First-principles data

UNi4Pt in F-43m, (110)-oriented surface by r²SCAN => surface formation energy 2.18 J/m²
RhPt3Si8 in Pm-3m by r²SCAN => magnetic moment per atom 0.00 μB/atom
Ba2CoO4 in Pnma by r²SCAN => magnetic moment per atom 0.00 μB/atom
ZnCoF6 in R-3 by HSE06 => largest atom-resolved magnetic moment 3.51 Bohr magnetons, saturation magnetisation μ_0M_s 0.00 T, magnetic energy difference ΔE = E_other − E_FM (lowest-energy other order) -9 meV per magnetic atom